{"formula": "M-phase (P21/c) Hf0.5Zr0.5O2 (-111) film with 5 layers of metal ions and vacuum on both sides", "case": "Hf/Zr alternating plane by plane, εxx = εyy = +1.5%, unpassivated", "xc": "r²SCAN+rVV10", "remark": "not checked against measurements", "effective coordination number in cation layer 1 (counted from the surface, mean of both faces)": 5.7, "effective coordination number in cation layer 2 (counted from the surface, mean of both faces)": 6.7, "effective coordination number in cation layer 3 (counted from the surface, mean of both faces)": 6.7}
{"formula": "a free-standing (011) film of 8 cation layers cut from polar orthorhombic (Pca21) ZrO2", "case": "polar axis c, with 2 × (O replaced by 2 F) on each face per 38 Å² cell", "xc": "r²SCAN+rVV10", "remark": "not checked against measurements; it may have no barrier to the lower form; only metastable", "effective coordination number in cation layer 1 (counted from the polarization's positive face)": 5.5, "effective coordination number in cation layer 2 (counted from the polarization's positive face)": 6.8, "effective coordination number in cation layer 3 (counted from the polarization's positive face)": 6.4, "effective coordination number in cation layer 4 (counted from the polarization's positive face)": 6.4, "effective coordination number in cation layer 5 (counted from the polarization's positive face)": 6.4, "effective coordination number in cation layer 6 (counted from the polarization's positive face)": 6.5}
{"formula": "a free-standing (111) film of 5 cation layers cut from polar orthorhombic (Pca21) HfO2", "case": "polar axis c, with 2 × (O replaced by NH) on each face per 45 Å² cell", "xc": "r²SCAN+rVV10", "remark": "not checked against measurements", "effective coordination number in cation layer 1 (counted from the polarization's positive face)": 5.7, "effective coordination number in cation layer 2 (counted from the polarization's positive face)": 6.7, "effective coordination number in cation layer 3 (counted from the polarization's positive face)": 6.7, "effective coordination number in cation layer 4 (counted from the polarization's positive face)": 6.7, "effective coordination number in cation layer 5 (counted from the polarization's positive face)": 5.8}